pyridine adsorbed on Ru(0001), with a full layer of H in fcc hollows, coverage 0.99 per nm², intact by r2SCAN+rVV10 → total Bader charge summed over the adsorbate atoms, net of nuclear charge 0.01 e, change in surface work function due to the adsorbate -0.23 eV